DFT results

Q: What does rev-vdW-DF2//r2SCAN+rVV10 give for the reaction O-H* + SiMe3Cl → O-SiMe3* + HCl (first ligand exchange) on amorphous SiO2 surface with an OH density of 4.1 nm⁻² (surface supercell of 1.45 nm²) (remark: r2SCAN+rVV10 missed its lab check on barriers; one patch of a glass that a learned potential made; the reference surface relaxed to a lower form)?
A: The Ea (relative to the adsorbed state) is 1.29 eV, the ΔE‡ measured from the infinitely separated reactants is 0.48 eV, the reverse barrier from the adsorbed products is 0.99 eV and the overall energy barrier including desorption (largest rise from any state to a later one) is 1.29 eV.